First-principles data

## HgAsP [R3m, rhombohedral]
r2SCAN and r2SCAN+rVV10 results
n_o: 3.841
n (E ∥ c): 3.247

## Ba₂MgSb₂ [Cmc2₁, orthorhombic]
r2SCAN results
n_a: 2.993
refractive index for light polarized along the b axis: 2.879
n (E ∥ c): 2.955

## Li₈GeO₆ [P6₃cm, hexagonal]
r2SCAN results
n_o: 1.659
n (E ∥ c): 1.664

## Mg₃BiSb [P3m1, trigonal]
r2SCAN and r2SCAN+rVV10 results
n_o: 3.495
n (E ∥ c): 3.740

## BaSrMg₂F₈ [I4̄, tetragonal]
r2SCAN results
n_o: 1.439
n (E ∥ c): 1.447

## ordered Mg₀.₈Cd₀.₂Te [P3m1, trigonal]
r2SCAN and r2SCAN+rVV10 results
n_o: 2.316
n (E ∥ c): 2.319

## ScNbNi2Sn2 [R3m]
r2SCAN results
n_o: 4.623
n (E ∥ c): 4.466

## BaZnTe₂O₇ [Ama2, orthorhombic]
r2SCAN results
n_a: 2.011
refractive index for light polarized along the b axis: 1.871
n (E ∥ c): 2.093

## LiH₂AsO₄ [Pna2₁, orthorhombic]
r2SCAN results
n_a: 1.535
refractive index for light polarized along the b axis: 1.552
n (E ∥ c): 1.564

## Ag2CuTaTe4 [P-42m]
r2SCAN results
n_o: 2.673
n (E ∥ c): 2.818

## ordered Mg₀.₅Zn₀.₅O [Pna2₁, orthorhombic]
r2SCAN results
n_a: 1.835
refractive index for light polarized along the b axis: 1.830
n (E ∥ c): 1.851

## Mg₂Sn₂AsP₃ [C2, monoclinic]
r2SCAN and r2SCAN+rVV10 results
n (E ∥ c): 2.870
refractive index for light polarized along the b axis: 2.874
index of refraction (polarization at polar angle 64° from z, azimuth 0° from x): 2.976

## AgSiP [R3m]
r2SCAN results
n_o: 3.485
n (E ∥ c): 3.345